First-principles data

According to r²SCAN, Ta7Nb7V7C12P2 (P1) (middle pair) has a minimum P–P separation of 4.439 Å.
According to PBEsol, a neutral Zr vacancy (11-fold site) in Zr6Al2P (P-62m) (27-atom cell, from the pure elements) has an E_form of 3.17 eV.
According to HSE06, Ca6HfSe2S6 (Fm-3m) has an E_form of -2.16 eV atom⁻¹.
According to PBEsol+DMFT, a 2D form of VTe5 (Cmcm) (1-layer slab) has a computed band gap of 0.00 eV.
According to optB88-vdW, the (11-20) surface of ScHfN (P3m1) (8.0 Å film) has an average DOS within approximately ±0.2 eV of the Fermi level of 0.867 states/eV per atom.
Measurements on undoped CuAlS2 (chalcopyrite, I-42d) find a band gap of 3.5 eV (298 K). At the PBEsol level, a Fe-on-Cu substitution in chalcopyrite copper aluminum sulfide (substituted fraction x = 1/8) (remark: doubtful) shows a computed maximum gap around the Fermi energy of 0.579 eV.
According to B3PW91, LiHfPtAl (F-43m) has a computed maximum gap around the Fermi energy of 2.244 eV and a computed occupied-unoccupied gap of 2.244 eV.
According to r2SCAN+SOC, the Zr2PtGe (0 1 0) surface (P21/m) (3.9 Å slab) has an E_surf of 1.86 J/m^2.
At the PBEsol level, the Fe2TlS2 (1 0 0) surface (I4/mmm) (5.4 Å slab) (remark: doubtful) shows a magnetic moment of 0.38 μB per atom.
At the r²SCAN level, an Au-on-Pd substitution (5-fold site) in Sr3Pd4Sn7 (P-1) (substituted fraction x = 1/8) shows a substitution energy E_sub of 0.42 eV.
According to HSE06, a Sc-on-Y substitution (site 3 of 3) in MgY3Ag4 (P4/mmm) (substituted fraction x = 1/12) has an average DOS within approximately ±0.4 eV of the Fermi level of 0.595 states/eV per atom.
At the LDA level, a neutral Al-on-Ni antisite defect (site 2 of 4) in Ni7Al3 (C2/m) (supercell of 30 atoms) shows an average DOS within approximately ±0.4 eV of the Fermi level of 0.630 states/eV per atom.